At the r2SCAN+D4 level, C6H8As2 [P21/c] shows a me* of 0.47 m₀.

According to r2SCAN meta-GGA, Ga3AgAsPSe2 [P2] (ordered P2 structure) has a me* of 0.09 m₀.

According to HSE06 hybrid DFT, Ta3Ba4NaO12 [Im-3m] has a me* of 0.77 m₀.

At the TASK level, RaAgSF [P4/nmm] shows a me* of 0.42 m₀.

According to LAK, TiBaO3 [P3m1] has a me* of 1.73 m₀. When TiBaO3 (phase not stated) is measured, the electron mass is 10 m_e (smallest effective mass, slightly oxygen-deficient).

At the r2SCAN meta-GGA level, AlGa2ScN4 [Pm] (at p = 2 GPa) shows a me* of 0.29 m₀.

At the GLLB-SC level, PbSnCaSrTe4 [P2/m] (+2% strain applied along the [010] axis) shows a me* of 0.24 m₀.

At the r2SCAN+rVV10 level, C6H10INO2 [P-1] (at p = 4 GPa) (remark: doubtful) shows a me* of 2.88 m₀.